compound  system  method  remark  ¹⁷O quadrupole coupling C_Q (eQV_zz/h) [MHz]
amorphous InGaZnO4 (cooled at 3 K/ps)  O atom (bonded to 1 In and 3 Zn; 3.30 Å from the defect) at an O vacancy (charge 0; the missing O was bonded to 1 Ga and 3 Zn; nearest metals Ga at 1.6 Å, Zn at 1.8 Å, Zn at 1.8 Å, Zn at 3.1 Å and Ga at 3.4 Å)  HSE06 on r2SCAN geometries  such values missed their lab check; a learned potential made the glass  2.28